Calculated properties

KPd2O3 (R-3m) / HSE06+SOC / intrinsic σ/τ at 900 K 0.00038 ×10¹⁸ per Ω m s
SrCaAs2 (P-62m) / HSE06+SOC / a-axis electrical conductivity per relaxation time σ/τ of the undoped material at 300 K 1.8e-05 ×10¹⁸ per Ω m s / a-axis electrical conductivity per relaxation time σ/τ of the undoped material at 600 K 0.012 ×10¹⁸ per Ω m s / a-axis electrical conductivity per relaxation time σ/τ of the undoped material at 900 K 0.13 ×10¹⁸ per Ω m s / undoped electrical conductivity over relaxation time along the c axis at 300 K 0.00013 ×10¹⁸ per Ω m s / undoped electrical conductivity over relaxation time along the c axis at 600 K 0.10 ×10¹⁸ per Ω m s / undoped electrical conductivity over relaxation time along the c axis at 900 K 1.2 ×10¹⁸ per Ω m s
TiSn2O4 (P42/mbc) / r2SCAN+SOC (remark: The undoped crystal's own electrons and holes change the coefficient by 10 μV/K or more up to 10¹⁸ per cm³ at 900 K, and the second set's often at heavier doping and lower temperature too. Those values hang on the gap, and on giving electrons and holes the same relaxation time. r2SCAN usually makes a gap too narrow) / intrinsic σ/τ at 600 K 6.6e-05 ×10¹⁸ per Ω m s / intrinsic σ/τ at 900 K 0.0058 ×10¹⁸ per Ω m s
Ba2MgBi2 (Ibam) / HSE06+SOC / intrinsic σ/τ at 300 K 7.7e-05 ×10¹⁸ per Ω m s / intrinsic σ/τ at 600 K 0.031 ×10¹⁸ per Ω m s / intrinsic σ/τ at 900 K 0.31 ×10¹⁸ per Ω m s